formula & system & functional & remark & adsorption energy before reaction (negative if bound) [eV] \\
\hline
amorphous SiO$_{2}$ with 4.1 F/nm² & etch step (*O)3SiF + Cl(g) → (*O)2SiClF + *O• (Cl• breaking the Si-O back bond, from the Si side), at a site where one Si atom starts bonded to F at 1.56, O at 1.61, O at 1.62, O at 1.63 Å, 1.45 nm² cell & HSE06-D3(BJ)//r²SCAN+rVV10 with a CCSD(T) cluster correction & not checked against measurements; one patch of a glass that a learned potential made; one site of one small amorphous model; the surface is metastable, as it has a lower form; without the halogen atom's spin-orbit coupling & -0.19 \\